DFT results

B2 CoFe, (110) face, slab thickness = 4.0 Å by DFT (PBE) => ⟨dNN⟩ 2.365 angstrom, slab thickness between the outermost nuclei 2.007 angstrom, separation of the closest pair of atoms 2.365 angstrom
HfSeTe (P3m1), nanosheet, 1L by r2SCAN+D3(BJ) => formation energy from the elements -1.2 eV/atom
CsKH6SnO6 (R3) by PBE0@PBE => calculated Eg 5.9 eV
Ti2CN (R-3m), B-on-C substitution (B_C), 1 out of 7 by DFT (LDA) => density of electronic states g(E) within roughly 0.4 eV on either side of the Fermi level 0.300 states/eV per atom
AuCu3Sn4 (P-3m1), (10-10) surface, 11.0 Å film by PBE+D3(BJ) => WF 4.3 eV
In4Ga2PAs5 (Cm) by SevenNet-l3i5 (machine-learned potential) => formation energy from the elements -0.3 eV/atom
NbW2S4Se2 (Cm), sheet, 2 layers by DFT (LDA) (remark: doubtful) => WF 6.1 eV
ordered Ta2.5Nb0.5CN2 (Imm2) by PET-OMat-S (machine-learned potential) => compression modulus 292 GPa
Ba4AlFeNb2O12 (Amm2) by DFT (PBE) => electron effective mass m* 0.65 m₀
ordered Hf0.25Zr0.5Ti0.25O2 (Fmm2), N-on-O substitution (N_O) (4-fold site), 1 out of 16 by DFT (r2SCAN) => ΔE_sub 5.5 eV
CdGeBr6 (R3), nanosheet, 2L by r2SCAN+D3(BJ) => cleavage energy Ecl 0.2 J m⁻²
C (Fmmm) by rVV10 => lowest optical phonon frequency at Γ (imaginary shown as negative) 861.1 cm^-1